{"compound": "Cd2ZnTe3", "space_group": "P3m1", "method": "PW91", "calculated minimum direct band gap [eV]": 0.548}
{"compound": "(010) Ga2AlP2As surface", "space_group": "Cm", "system": "slab thickness = 5.9 Å", "method": "DFT-PBEsol", "calculated minimum direct band gap [eV]": 0.688}
{"compound": "InGaAlAs3", "space_group": "P3m1", "system": "(11-20) surface, 8.2 Å film", "method": "DFT-PBEsol", "calculated minimum direct band gap [eV]": 1.251}
{"compound": "(010) MgSnO2 surface", "space_group": "P21/m", "system": "slab thickness = 7.0 Å", "method": "PBE0@PBE", "calculated minimum direct band gap [eV]": 3.467}